First-principles data

compound, symmetry, system, theory, remark, result
Fe₂Co₃Ge, "P3̄m1, no. 164", -, r²SCAN, without LO-TO splitting, ω_max(Γ) 285 cm-1
SrSb₂O₄, "C2/m, no. 12", T/K = 600, r2SCAN+rVV10, -, ω at 50% κ_ph accumulation (100 nm grains) 57 cm-1; ω at 90% κ_ph accumulation (100 nm grains) 436 cm-1
Tb₆OsI₁₀, "P1̄, no. 2", T/K = 300, r2SCAN+rVV10, -, ω at 50% κ_ph accumulation (100 nm grains) 23 cm-1; ω at 90% κ_ph accumulation (100 nm grains) 69 cm-1
YWO4, C2, -, r2SCAN+U and HSE06, -, maximum thickness-shear-mode (TSM) coupling coefficient k² 7.2 %; largest effective transverse piezoelectric coefficient of a clamped film 1.41 C/m²; energy-harvesting figure of merit FOM_max 7.8 GPa
stibivanite (VSb₂O₅), "C2/c, no. 15", -, r2SCAN+U, -, phonon free energy at 50 K 65 meV atom⁻¹; phonon free energy at 100 K 63 meV atom⁻¹; phonon free energy at 200 K 51 meV atom⁻¹; phonon free energy at 298 K 31 meV atom⁻¹; phonon free energy at 600 K -65 meV atom⁻¹; phonon free energy at 1000 K -247 meV atom⁻¹
Nb3Ru, Pm-3n, -, r²SCAN, -, heat of formation -0.2 eV/atom
Rb₂Zr(IO₃)₆, "R3̄, no. 148", -, r²SCAN, without LO-TO splitting, ω_max(Γ) 861 cm-1
SrAg₂SiSeS₃, "P1, no. 1", -, r²SCAN, -, "frequency of the strongest IR mode 501 cm-1; IR intensity of the most intense mode 568 km/mol; infrared intensity sum 2426 km/mol; ω_LO,max 536 cm-1"